DFT results

DFT (r2SCAN) run on Ni5CoTi6 (space group C2/m) finished: average bond length from Co to its 11 closest atoms = 2.665 angstrom, average bond length from Ni to its 11 closest atoms = 2.652 angstrom
DFT (r2SCAN) run on In6AuCo2Pd (space group Pm) finished: average bond length from Co to its 11 closest atoms = 2.822 angstrom